crystal	symmetry	method	remark	result
tetragonal Mn3FePd4	P4/mmm	DFT-PBEsol	not the ground state; without LO-TO splitting	highest Γ-point phonon frequency 242 cm-1
tetragonal Ti2Ta2AgCu5	P4mm	WC	-	net magnetization 0.05 Bohr magnetons per atom
trigonal TiSnPtSe6	P312	DFT-HSE06	-	calculated bandgap 0.86 eV
orthorhombic Cs2Cu2HfSe4	C222	DFT (LDA)	doubtful	CBM effective mass 0.55 mₑ